Computed values

Fe1 Ni2 O6 Sb1 [R3, rhombohedral] by hybrid DFT (HSE06) → electronic permittivity 4.74, refractive index 2.18, birefringence 0.027, reflectance below the gap 0.137, electronic polarisability 13.9 Å³ per formula unit
Cu2 S1 Se2 Si1 [Cmc2₁, orthorhombic], valence-band holes by r2SCAN with spin–orbit coupling (remark: The undoped crystal's own electrons and holes change the coefficient by 10 μV/K or more up to 10¹⁸ per cm³ at 900 K, and the second set's often at heavier doping and lower temperature too. Those values hang on the gap, and on giving electrons and holes the same relaxation time. r2SCAN usually makes a gap too narrow. HSE06 gives these bands a gap of 1.87 eV) → Seebeck coefficient at 300 K (doping 1e+18 per cm³) 517 μV/K, Seebeck coefficient at 300 K (doping 1e+19 per cm³) 321 μV/K, Seebeck coefficient at 300 K (doping 1e+20 per cm³) 145 μV/K, Seebeck coefficient at 300 K (doping 1e+21 per cm³) 51 μV/K
AlSiO3 [P-31m], at 300 K by DFT (r2SCAN) → frequency below which heat is carried in 100 nm grains (50%) 188 cm-1, frequency below which heat is carried in 100 nm grains (90%) 398 cm-1
Ga2 Ge1 N4 Zn1 [I4̄2m, tetragonal] by DFT (r2SCAN) → largest Pockels coefficient 0.13 pm/V, largest n3r 1.75 pm/V, largest n3r over the permittivity along the field 0.17 pm/V